{"compound": "Cu3P2O8", "space_group": "R3, No. 146", "system": "Sn_P center (site 1 of 2), substitution level 1/4", "method": "LDA", "remark": "not the ground state; doubtful: the moment doesn't fit the electron count, so bands are partly filled on this k-mesh", "computed largest eigenvalue gap in the neighborhood of the Fermi level [eV]": 1.334, "computed energy separation between the highest filled and lowest empty states [eV]": 0.000}
{"compound": "MnBiSe2Br", "space_group": "Pnma, No. 62", "system": "(0 1 0) surface, 8.0 Å thick", "method": "r2SCAN", "remark": "not the ground state", "E_vac − E_VBM [eV]": 5.39}
{"compound": "La2CoAuC", "space_group": "P4/mmm, No. 123", "method": "PET-OMat-S (machine-learned potential)", "cell volume per atom [Å^3/atom]": 21.1}
{"compound": "Ta4W2Mo3", "space_group": "P-3m1, No. 164", "system": "Ti_Mo center (8-fold site), substitution level 1/12", "method": "HSE06", "density of states N(E) averaged over approximately EF ± 0.4 eV [states/eV per atom]": 0.560}